DFT results

PBEsol on HSE06 geometries predicts that substitutional arsenic on the silicon site neighboring substitutional germanium on the silicon site in alpha-quartz SiO2 (charge 0, spin 1/2, about C1 symmetry, nucleus: O with 1 Si at 1.62 Å and 1 As at 1.74 Å, 1.74 Å from the atom with the most spin) (remark: this charge is never the stable one) has an isotropic ¹⁷O hyperfine coupling a of -58.0 MHz, an axial ¹⁷O hyperfine coupling b (A∥ = a + 2b) of -4.87 MHz, a quadrupole coupling eQVzz/h of ¹⁷O of -7.55 MHz and a net spin on the atom (in its Voronoi cell) of 0.031 electrons.
DFT-HSE06 gives substitutional silicon on the hafnium site neighboring a native oxygen interstitial in monoclinic HfO2 (charge -1, spin 1/2, about C1 symmetry, nucleus: O with 3 Hf at 2.00 to 2.14 Å and 1 O at 2.26 Å, 3.64 Å from the atom with the most spin) (remark: this charge is never the stable one) an isotropic ¹⁷O hyperfine coupling a of -5.84 MHz, an axial ¹⁷O hyperfine coupling b (A∥ = a + 2b) of -5.48 MHz, a quadrupole coupling eQVzz/h of ¹⁷O of 2.76 MHz, a field-gradient asymmetry η of 0.28, a net spin on the atom (in its Voronoi cell) of 0.028 electrons and a net s spin on the atom (in its PAW sphere) of 0.001 electrons.